DFT results

Compound	Space group	System	Theory	Remark	Result
NiAs-type titanium monosulfide	-	Mg dopant on a Ti site, 1 in 18	hybrid DFT (HSE06)	-	density of states within about 0.4 eV of the Fermi level 0.457 states/eV per atom
Cu2C3S3	P-1	-	DFT-PBEsol	-	lattice constant a 3.801 Å; lattice constant b 8.243 Å; lattice constant c 8.289 Å
(010) Mo1 Nb11 surface	Cmmm, orthorhombic	20.8 Å film	r2SCAN+D3(BJ)-ATM	-	density of states within about 0.2 eV of the Fermi level 1.287 states/eV per atom
C1 Hf1 N1 Ta1	R-3m, rhombohedral	-	HISS	-	density of states within about 0.2 eV of the Fermi level 0.231 states/eV per atom
Al2 B1 V2	Amm2, orthorhombic	-	TM	-	calculated band gap 0.00 eV
As1 Ga4 In3 Sb6	Cm, monoclinic	neutral vacancy on the Sb sublattice (site 4 of 6), 42-atom cell	DFT-PBEsol	-	mean outward shift of the defect site's first shell of neighbours -0.483 Å; largest shift of a host atom 0.937 Å
KAcSeTe	R3m	(11-20) surface, 7.0 Å film	SG4	-	calculated band gap 1.56 eV
InSiTe3	P-31m	Cu substituting for In, 1 in 6	DFT (r2SCAN)	doubtful: it includes the strain energy of another functional's geometry	substitution energy 1.98 eV
(100) Ag1 Au1 In1 Pd1 surface	I-4m2, tetragonal	10.4 Å film	r2SCAN+SOC	doubtful	density of states within about 0.2 eV of the Fermi level 0.359 states/eV per atom
Br2 Cl1 In1	C2, monoclinic	2D slab, 3 layers	HSEsol	-	calculated smallest direct gap 4.198 eV
BaCu2Sb2	P4/nmm	neutral Ba vacancy, 30-atom cell	DFT-PBEsol	-	density of states within about 0.4 eV of the Fermi level 0.369 states/eV per atom
Zr3SiN	Cmcm	-	DFT (LDA)	-	density of states within about 0.2 eV of the Fermi level 0.480 states/eV per atom
Cs2LiAgBrCl3	Pmm2	-	DFT-PBEsol	-	onset of strong absorption (10 per μm) 4.157 eV; reflectance at 589 nm 9.738 %; refractive index at 589 nm 1.907; extinction coefficient at 589 nm 0.000; refractive index at 193 nm 2.392; extinction coefficient at 193 nm 0.616
(110) Co1 Ni1 Si1 surface	Pnma, orthorhombic	5.9 Å film	DFT-PBEsol	-	surface energy 2.64 J/m2
(001) Au6 Cu1 In2 surface	P42/mnm, tetragonal	4.0 Å film	hybrid DFT (HSE06)	-	calculated band gap 0.00 eV
C4 Hf2 Si1 Zr1	P3m1, trigonal	-	DD-RSH-CAM	-	calculated widest gap near the Fermi level 1.765 eV; calculated gap between filled and empty levels 1.765 eV